Crystal & Symmetry & System & Functional & V/N [Å³/atom] \\
\hline
Ti-W compound Ti2W & I4/mmm & (001) biaxial strain, ε = +3% & DFT (r2SCAN) & 16.8 \\
Sc2SiGeO7 & Cm & (001) biaxial strain, ε = -2.25% & DFT (PBEsol) & 11.6 \\
Ta-Ag-Al compound TaAgAl & Imma & - & PET-OMat-S (machine-learned potential) & 16.6 \\
Ti4Nb3MoN4 & I4mm & - & DFT (r2SCAN) & 12.5 \\